According to DD-RSH-CAM, Re on the W site (Re_W) in 2H-Se2W has a distance from the Re atom to its nearest neighbour, Se (charge +1) of 2.50 Å, a displacement of the Re atom from the lattice site (charge +1) of 0.00 Å, a distance from the Re atom to its nearest neighbour, Se (charge 0) of 2.47 Å, a displacement of the Re atom from the lattice site (charge 0) of 0.17 Å, a distance from the Re atom to its nearest neighbour, Se (charge -1) of 2.44 Å and a displacement of the Re atom from the lattice site (charge -1) of 0.32 Å. According to HSE06 hybrid DFT, Re substituting for Mo adjacent to V_Se in free-standing monolayer 2H-MoSe2 (remark: such sites, shapes and spins missed their lab check) has a distance from the Re atom to its nearest neighbour, Se (charge -1) of 2.47 Å and a Bader charge of the Re atom (charge -1) of 0.52 e.